We ran WC on HgAg₂SiSeTe₃ (P1) (remark: doubtful) and found that its hole mass (harmonic mean over directions) is 0.436 m_e.
We ran MS-PBEl on FeC4O4 (Ibam) (-2% uniaxial strain along [100]) and found that its hole mass (harmonic mean over directions) is 3.444 m_e.
We ran LDA on C₇H₅BrO₂ (P2₁) (remark: doubtful) and found that its hole mass (harmonic mean over directions) is 3.148 m_e.
We ran r²SCAN on Ag₂O₃ (silver(III) oxide) (Fdd2) (+2% biaxial strain in the (100) plane) (remark: doubtful) and found that its hole mass (harmonic mean over directions) is 3.143 m_e.
When Al₅InP₂As₄ (P3m1) (at 1 GPa) is calculated with LDA, the hole mass (harmonic mean over directions) is 0.269 m_e.
We ran PBEsol+D3(BJ) on demicheleite-(Br) (bismuth sulfobromide) (remark: doubtful) and found that its hole mass (harmonic mean over directions) is 0.848 m_e.
When CsGeSbI₆ (P312) is calculated with PBEsol (remark: doubtful), the hole mass (harmonic mean over directions) is 4.078 m_e.
When C6H14O5 (C2) (at 3 GPa) is calculated with HLE16, the hole mass (harmonic mean over directions) is 2.828 m_e.
When GeSi7 (Cm) (+1.6% biaxial strain in the (010) plane, other dimensions held) is calculated with PBEsol, the hole mass (harmonic mean over directions) is 0.197 m_e, the energy relative to the unstrained cell is 7.050 meV/atom and the mean in-plane stress, positive in tension is 3.364 GPa.
When PtSrF₆ (Fm3̄m) (+1.5% biaxial strain in the (001) plane) is calculated with PBEsol (remark: doubtful), the hole mass (harmonic mean over directions) is 6.010 m_e.
When MgTa₂O₆ (magnesium tantalate) (P4₂/mnm) (-1.5% biaxial strain in the (001) plane) is calculated with LDA, the hole mass (harmonic mean over directions) is 1.821 m_e.
When LaTaO₄ (lanthanum tantalate) (Cmc2₁) (+2.25% shear strain between [001] and [100]) is calculated with HLE17 (remark: doubtful), the hole mass (harmonic mean over directions) is 3.139 m_e.
When Sn₃ZnO₄ (P4mm) is calculated with N12, the hole mass (harmonic mean over directions) is 1.278 m_e.
We ran PBEsol on AlAgGeO₄ (I4̄) and found that its hole mass (harmonic mean over directions) is 3.094 m_e.
When AlGa₅YN₇ (R3m) is calculated with r²SCAN, the hole mass (harmonic mean over directions) is 1.113 m_e.
We ran PBEsol on H4PbPCl3 (R3) and found that its hole mass (harmonic mean over directions) is 0.206 m_e.